At the r2SCAN level, the (30-31) surface of ThTa3Ni2 in P6/mmm (no spin) shows a surface energy σ of 2.1 J m-2.